Calculations on SrLaCu (space group Pmma) with r2SCAN yield a magnetic moment per atom of 0.0 μB/atom.
Calculations on monoclinic Cl4I3K8 (space group C2/m, no. 12) with r²SCAN+rVV10 yield a magnetic moment per atom of 0.0 μB/atom.